INbP (P-6m2), on the lattice of NbPBr by DFT-LDA → electronic density of states near the Fermi level (within about 0.2 eV) 0.387 states/eV per atom
AgF3Li2 (P6_3/mcm) by GGA-PBE → frequency of the lowest Γ-point optical mode (negative values denote imaginary frequencies) 16.11 cm-1, relative permittivity εr (electronic contribution, averaged over directions) 2.944, isotropically averaged refractive index n(λ → ∞) 1.716
Sc3AlN (Pm-3m) by MACE-MPA-0 (machine-learned potential) → K0 105 GPa
Sn2Ge2SSe3, sheet, +0.5% biaxial strain in its plane by rev-vdW-DF2 (remark: doubtful) → ionization energy 4.33 eV